First-principles data

Within GW (G₀W₀@PBE), KNaO [F-43m] (at 10 GPa) is found to have a calculated band gap of 4.0 eV.

Within r²SCAN+D3(BJ), 2H-tin disulfide is found to have a formation energy of -0.6 eV per atom. Experimentally, it has a formation enthalpy of -153.6 kJ/mol (hexagonal, 298.15 K).

Within GFN1-xTB (tight binding), silicon clathrate VIII (under uniaxial strain of +3.6% in the [001] direction, other dimensions fixed) is found to have an energy relative to the unstrained cell of 10.91 meV/atom and a uniaxial stress, positive in tension of 3.890 GPa.

NbVN2 [Pmmn] was studied in vdW-DF-cx (remark: doubtful: it includes the strain energy of another functional's geometry), where its energy relative to the P-6m2 order equals -26.69 meV/atom.

Hg2Li3SbO6 [C2/m, No. 12] was studied in r2SCAN (remark: doubtful: it includes the strain energy of another functional's geometry), where its formation energy equals -1.4 eV per atom.

NaGe3 [Pm-3m, No. 221] was studied in PET-OMAD-S (machine-learned potential), where its volume equals 19 Å³ per atom.

Within HSE06@PBE, As2Sb2SeTe5 [Pm] (-0.5% biaxial strain in the (001) plane) (remark: doubtful: the k-points may have missed a band edge, or a crossing of bands) is found to have a calculated band gap of 0.4 eV.

Within PBE+D3(BJ), Bi2Pd [I4/mmm] (-2.4% biaxial strain in the (001) plane) (remark: without LO-TO splitting) is found to have a highest zone-center phonon of 112 cm⁻¹.

AgAu [R-3m, No. 166] was studied in PBEsol (remark: doubtful: it includes the strain energy of another functional's geometry), where its formation energy equals 0.0 eV per atom. Experimentally, Ag0.5Au0.5 (alloy, Fm-3m) has a formation enthalpy of -0.95 kcal/mol (solid solution).

Ga2InN2Sb [Imm2, No. 44] (ε_biax = +1% in the (001) plane) was studied in PBEsol, where its lattice constant a equals 3.217 Å, its lattice constant b equals 12.29 Å, its lattice constant c equals 5.220 Å, its density equals 6.498 g/cm³, its mean distance to the nearest neighbour equals 2.163 Å and its shortest distance from Ga to its first shell of neighbours equals 1.915 Å.

Sc2GaAlO6 [Cm] was studied in PET-OMat-S+D3(BJ) (machine-learned potential), where its volume equals 11 Å³ per atom.

Within PBEsol, ordered In0.5Sc0.5N [P3m1, No. 156] is found to have a lowest optical phonon at the zone centre (negative if imaginary) of 78.47 cm⁻¹.

Within PBE, GaInO3 [R-3, No. 148] (ε_biax = +2% in the (0001) plane) is found to have a lattice constant a of 5.404 Å, a lattice constant c of 14.07 Å, a density of 6.510 g/cm³, a mean distance to the nearest neighbour of 2.032 Å, a shortest distance from O to its first shell of neighbours of 2.002 Å and a longest distance from O to its first shell of neighbours of 2.317 Å.

elpasolite Cs2NaYBr6 [Fm-3m] was studied in PBEsol (remark: without LO-TO splitting), where its highest zone-center phonon equals 201 cm⁻¹.

Within PBE, SnTaBa2O6 [P4/mmm, No. 123] (ε_biax = -1.2% in the (100) plane) (remark: doubtful) is found to have a density of states within about 0.2 eV of the Fermi level of 0.112 states/eV per atom.

InGa2B3As6 [R3, No. 146] (pressurized to 3 GPa) was studied in HSE06, where its calculated band gap equals 0.0 eV.